First-principles data

- (0001) face of AlN with three quarters of its outermost aluminum atoms bound to NH2 and the remainder to NH3, surface N atom (bonded to 3 H and Al; accepting an H bond from N, donating an H bond to F, donating 2 H bonds to N; level with the adsorbate-free surface's top heavy atom) beside reacted HF (split into F (on Al) and H (on N)), at a coverage of 1.00/nm²: r²SCAN ΔSCF on r²SCAN+rVV10 geometries (remark: its lab check passed, but had no case like this; the slab has an unscreened polarization field; other products may be lower) final-state component of the N 1s CLS (referenced to the substrate line) 1.30 eV
- Si3N4 on the polar faces of Al0.25Ga0.75N, N atom (bonded to 3 Ga at 1.86 to 1.87 Å; 5.6 Å from the defect's centre; 0.8 Å into the Al0.25Ga0.75N from the interface at the N face (000-1) of Al0.25Ga0.75N) at an N vacancy (charge -1; 1.4 Å into the amorphous Si3N4 from the interface at the N face (000-1) of Al0.25Ga0.75N) in a stack: PBEsol ΔSCF on HSE06 geometries (remark: atoms' shifts narrowly missed their lab check; one small model of the interface) N 1s core-level shift due to final-state screening, measured from the interior average of the Al0.25Ga0.75N with the defect absent -0.13 eV
- Al2O3 on Al0.25Ga0.75N(0001), N atom (bonded to 3 Ga at 1.97 to 2.02 Å and 1 Al at 2.04 Å; 2.6 Å from the defect's centre; 0.7 Å into the Al0.25Ga0.75N from the interface at the N face (000-1) of Al0.25Ga0.75N) at an O vacancy (charge +2; 1.1 Å into the amorphous Al2O3 from the interface at the N face (000-1) of Al0.25Ga0.75N) in a stack: PBEsol ΔSCF on HSE06 geometries (remark: atoms' shifts narrowly missed their lab check; one small model of the interface; the glass has partly ordered; includes a wider rearrangement of the stack) final-state contribution to the N 1s core-level shift relative to the same atom without the defect -0.13 eV
- Si4O5N2/Si(001) interface, N atom (bonded to 4 Si at 1.79 to 2.02 Å; 5.9 Å from the defect's centre; 1.7 Å into the amorphous Si4O5N2 from the interface) at a Si vacancy (charge 0; 1.8 Å into the Si from the interface) in a stack: PBEsol ΔSCF on HSE06 geometries (remark: atoms' shifts narrowly missed their lab check; one small model of the interface; atoms move off their sites) final-state contribution to the N 1s core-level shift relative to the same atom without the defect -0.58 eV